Calculated properties

Sc2Ni2SnTe (space group R3m, rhombohedral) by LDA → calculated energy gap 0.2 eV
GeI2 (space group R-3m, rhombohedral), ultrathin sheet, 1 layer thick by rev-vdW-DF2 → average nearest-neighbor distance ⟨dNN⟩ 3.018 Å, thickness between the outermost atoms 3.539 Å, unit-cell edge length a 4.235 Å
AgInGe2O6 (space group R-3, rhombohedral) by AM05 → effective mass of electrons 0.30 mₑ
ZrSi2-type HfSi2(001) slab, 3.6 Å thick layer by r²SCAN (remark: doubtful: it includes the strain energy of another functional's geometry) → surface energy γ 1.7 J/m²
HfTiZr2O8 (space group C222, orthorhombic), neutral Zr vacancy, 36-atom host supercell by GGA-PBEsol → avg. 1NN radial relaxation around the defect (+ outward, − inward) 0.233 Å, maximum host-atom displacement 0.610 Å
In5P3As2(11-20) slab (space group R3m, rhombohedral), 6.3 Å thick layer by GGA-PBEsol → ionization potential 5.1 eV
BiSbS3 (space group Cm, monoclinic), ultrathin sheet, N = 2 layers by HSE06@PBE → calculated energy gap 1.5 eV
Nb2AsP (space group Imm2, orthorhombic) by r²SCAN (remark: doubtful) → DOS near EF (about ±0.2 eV) 0.162 states/eV per atom
Hf2SSe2Te (space group Pm), sheet, 1 layer by PBE+D3(BJ) → average nearest-neighbor distance ⟨dNN⟩ 2.639 Å, thickness between the outermost atoms 3.485 Å, unit-cell edge length a 3.741 Å, b-axis length 6.478 Å
ZrBr3 (space group P63/mcm, hexagonal), substitutional I on the Br site, doped with 16.7% iodine by LDA+SOC (remark: doubtful) → DOS near EF (about ±0.4 eV) 0.345 states/eV per atom
SnGeSi4 (space group Imm2, orthorhombic), neutral Sn on the Ge site, 30 atoms per supercell, pure elements as reference by LDA (remark: doubtful: it includes the strain energy of another functional's geometry) → defect formation energy 0.1 eV
PtZn2 (space group Fm-3m, cubic), neutral B interstitial, Zn-rich case, periodic cell with 24 atoms by r²SCAN (remark: doubtful) → defect formation energy 0.6 eV
LiTi3S6 (space group P-3m1, trigonal) by vdW-DF-C09 (remark: doubtful) → DOS near EF (about ±0.4 eV) 0.348 states/eV per atom
FeB(001) slab (space group Pnma, orthorhombic), 7.9 Å thick layer by GGA-PBEsol → net magnetization 0.8 μB/atom
MgZn3O4 (space group Pm), neutral Mg vacancy, 32-atom cell, from the pure elements by PBEsol+D3(BJ) (remark: doubtful: it includes the strain energy of another functional's geometry) → defect formation energy 9.0 eV
CaN2 (space group I4/mmm), (100) surface, 8.9 Å film by GGA-PBEsol → DOS near EF (about ±0.2 eV) 0.552 states/eV per atom
WMoSi4(110) slab (space group P4/mmm, tetragonal), 9.1 Å thick layer by GGA-PBEsol → work function Φ 4.4 eV
NiTeSe(11-20) slab (space group P3m1, trigonal), 9.3 Å thick layer by r²SCAN → DOS near EF (about ±0.2 eV) 0.467 states/eV per atom
TiZr(100) slab (space group Pmmn, orthorhombic), 6.1 Å thick layer by GGA-PBEsol → surface energy γ 1.8 J/m²
WMoN(11-20) slab (space group R3m, rhombohedral), 4.3 Å thick layer by LDA → DOS near EF (about ±0.2 eV) 0.805 states/eV per atom
SnGe2Si9 (space group Cm, monoclinic) by PET-OMAD-S (machine-learned potential) → B0 78 GPa
Hf3ZrS8 (space group P-3m1), neutral S vacancy (site 2 of 4), 36-atom cell, from the pure elements by GGA-PBE (remark: doubtful: it includes the strain energy of another functional's geometry) → defect formation energy 3.1 eV
RbAlHf2SO5 (space group Pmmm, orthorhombic) by LDA → mean atomic volume 16 Å3/atom
NbSi2 (space group P3112, trigonal), substitutional Hf on the Nb site, 1 of 9 replaced by GGA-PBEsol → DOS near EF (about ±0.4 eV) 0.303 states/eV per atom
CoFe(110) slab (space group Pm-3m, cubic), 5.9 Å thick layer by GGA-PBE (remark: doubtful: it includes the strain energy of another functional's geometry) → surface energy γ 2.9 J/m²
HfTiS2Se2 (space group P3m1, trigonal), substitutional Te on the S site (next to 3 Hf), 1 of 8 replaced by HSE06 → calculated widest gap in the density of states around EF 0.625 eV, calculated HOMO-LUMO gap 0.625 eV
InSbSeTe2 (space group R3m, rhombohedral), ultrathin sheet, 1 layer thick by LDA → effective mass of electrons 0.29 mₑ
TaRu3 (space group Pm-3m), neutral Ru vacancy, 32-atom cell by GGA-PBE → avg. 1NN radial relaxation around the defect (+ outward, − inward) -0.018 Å, maximum host-atom displacement 0.032 Å
MgCdS2(11-20) slab (space group P3m1, trigonal), 10.2 Å thick layer by GGA-PBEsol → CBM depth below vacuum 3.9 eV
NiSi, slab cut parallel to the (001) plane, approximately 9 Å thick, with Pt on the outermost Ni sites by LDA → work function Φ 5.1 eV
KNaH2SeS (space group Pm, monoclinic) by r²SCAN → direction-averaged hole mass mh (harmonic mean) 0.969 mₑ
Hf2TiC3 (space group P-3m1), (10-10) surface, 11.1 Å film by GGA-PBEsol → DOS near EF (about ±0.2 eV) 0.448 states/eV per atom